r2SCAN run on Sc5Pd4Ga (P4/mmm) (remark: metallic, and in good metals electrons carry most of the heat) finished: B/G ratio = 2.71, speed of sound (longitudinal) = 5.04 km s⁻¹, transverse acoustic velocity = 2.50 km s⁻¹, Debye sound velocity vD = 2.81 km s⁻¹, characteristic Debye temperature Θ = 319 K, minimum lattice thermal conductivity κ_min = 0.81 W m-1 K-1
r2SCAN run on Ba1 In1 Ir1 Sn1 (R3m, no. 160) (remark: metallic, and in good metals electrons carry most of the heat) finished: B/G ratio = 2.37, speed of sound (longitudinal) = 3.42 km s⁻¹, transverse acoustic velocity = 1.78 km s⁻¹, Debye sound velocity vD = 1.99 km s⁻¹, characteristic Debye temperature Θ = 194 K, minimum lattice thermal conductivity κ_min = 0.42 W m-1 K-1
r2SCAN+U run on Fe2 Ge3 O8 (C2/m, no. 12) finished: B/G ratio = 2.63, speed of sound (longitudinal) = 6.73 km s⁻¹, transverse acoustic velocity = 3.38 km s⁻¹, Debye sound velocity vD = 3.79 km s⁻¹, characteristic Debye temperature Θ = 514 K, minimum lattice thermal conductivity κ_min = 1.6 W m-1 K-1
r2SCAN run on Al7 La2 Zn1 (P4mm, no. 99) (remark: metallic, and in good metals electrons carry most of the heat) finished: B/G ratio = 1.94, speed of sound (longitudinal) = 5.44 km s⁻¹, transverse acoustic velocity = 3.01 km s⁻¹, Debye sound velocity vD = 3.35 km s⁻¹, characteristic Debye temperature Θ = 363 K, minimum lattice thermal conductivity κ_min = 0.84 W m-1 K-1
r2SCAN run on Fe1 Rh3 (I4/mmm, no. 139) (remark: metallic, and in good metals electrons carry most of the heat) finished: B/G ratio = 2.03, speed of sound (longitudinal) = 5.98 km s⁻¹, transverse acoustic velocity = 3.26 km s⁻¹, Debye sound velocity vD = 3.63 km s⁻¹, characteristic Debye temperature Θ = 454 K, minimum lattice thermal conductivity κ_min = 1.2 W m-1 K-1
r2SCAN+U run on AgNi2AsO6 (R3) finished: B/G ratio = 2.41, speed of sound (longitudinal) = 6.63 km s⁻¹, transverse acoustic velocity = 3.43 km s⁻¹, Debye sound velocity vD = 3.83 km s⁻¹, characteristic Debye temperature Θ = 524 K, minimum lattice thermal conductivity κ_min = 1.6 W m-1 K-1
r2SCAN+rVV10 run on Ba2 Ga1 Te5 Ti1 (Cmc21, no. 36) finished: B/G ratio = 1.85, speed of sound (longitudinal) = 3.19 km s⁻¹, transverse acoustic velocity = 1.79 km s⁻¹, Debye sound velocity vD = 1.99 km s⁻¹, characteristic Debye temperature Θ = 184 K, minimum lattice thermal conductivity κ_min = 0.36 W m-1 K-1
r2SCAN run on Ag1 Ge2 Sr2 (C2/m, no. 12) (remark: metallic, and in good metals electrons carry most of the heat) finished: B/G ratio = 1.49, speed of sound (longitudinal) = 3.88 km s⁻¹, transverse acoustic velocity = 2.31 km s⁻¹, Debye sound velocity vD = 2.56 km s⁻¹, characteristic Debye temperature Θ = 254 K, minimum lattice thermal conductivity κ_min = 0.53 W m-1 K-1